Computed values

AlSe5Sr2Tb (Cmc21), Al_Tb defect by r2SCAN+rVV10 with HSE06 band edges → unpaired electron count excluding 4f shells at charge +1 1, unpaired electron count excluding 4f shells at charge 0 0.00
MgSi2Y2 (P4/mbm), (100) face, a half layer of Mg termination above Si by r2SCAN meta-GGA → E_vac − E_F 3.9 eV
GaInO4Zn (P2/m), Sn_In–Va_Ga center, chemically ordered alloy by PBE0 (remark: Sn_In–v_Ga(+2) can rearrange into a lower defect; the host may rearrange around Sn_In–v_Ga(+2); the host may rearrange around Sn_In–v_Ga(+1)) → trap level E_t − E_v (2+/1+) 0.81 eV
C3Ca3IrN3 (P63/m), (11-20) face, N (out of CN) termination above Ca (out of CaC), N, C (out of CaC), Ca, C (out of CN) and CaN, from the bulk band edges by r2SCAN meta-GGA → VBM depth below vacuum 3.4 eV
BaNb4O6 (P4/mmm), dilute N_O defect by r2SCAN meta-GGA → enthalpy of dissolution per solute atom at saturation 0.63 eV, misfit volume ΔV -0.3 Å³ per solute atom
SrZn5 (P6/mmm), Sr and Zn on each other's sites, charge: 0 by r2SCAN meta-GGA (remark: ends as another defect, in which an exchanged atom lies far from the site that it was given) → total energy change on exchanging the positions of two nearby atoms 2.87 eV
Mg2O3Zn (P-3m1), Cl_O defect, defect at 2d (1/3, 2/3, 0.83), optimal synthesis conditions for its formation by r2SCAN with HSE06 band edges → E_form at the VBM (q = +1) -0.35 eV, E_form at the VBM (q = 0) 4.59 eV
Al4O8Si (C2/m), P_Si defect by r2SCAN with HSE06 band edges → unpaired electron count at charge +1 0.00, unpaired electron count at charge 0 1, unpaired electron count at charge -1 0.00
CCr2Mo (Cmcm), (001) face, Cr termination above MoC by r2SCAN meta-GGA → surface energy γ 3.5 J/m2
O4Y2Zn (C2/m), Zn_Y defect, site multiplicity 4, Wyckoff letter i, coordinates 0.11, 0, 0.45 by r2SCAN with HSE06 band edges → ZPL position for electron capture by a center of charge 0 3.50 eV, Franck–Condon relaxation energy on electron trapping by the 0 charge state 1.28 eV, average vibrational quantum for electron capture by a centre of charge 0 53 meV, lower bound to the Huang-Rhys S factor for electron capture at a centre in charge state 0 24.3, classical NMP barrier (e⁻ capture, initial charge state 0) 0.96 eV, emission maximum assuming radiative electron capture by a center of charge 0 2.22 eV
GeTe2 (C2/c), (100) face, Te termination above Ge by r2SCAN+rVV10 → mean tensile surface stress (τ_11 + τ_22)/2 0.0 N/m
BaMgO7Te2 (Ama2), C_O defect, 4b lattice site, (x, y, z) = (0.25, 0.49, 0.96), growth limit where this defect forms most easily by r2SCAN with HSE06 band edges (remark: further charges may be stable) → formation energy (E_F = E_g/2) 5.54 eV
BaO7Si2Zn2 (Cmcm), neutral Va_Ba defect, Ba-rich regime by r2SCAN meta-GGA → defect formation energy 11.1 eV
ordered Mg0.75Zn0.25O (P4/mmm), (001) face, ZnO termination above MgO, from the bulk band edges by HSE06 hybrid DFT → electron affinity (EA) 1.4 eV
Ga2NiS4 (P-3m1), (0001) face, S termination above Ga by r2SCAN+rVV10 → Δz of surface S (positive away from the slab center) 0.00 angstrom
GePtSr2 (P21/m), (10-1) face, Sr termination above Sr and PtGe by r2SCAN meta-GGA → Δz of surface Sr (positive away from the slab center) -0.07 angstrom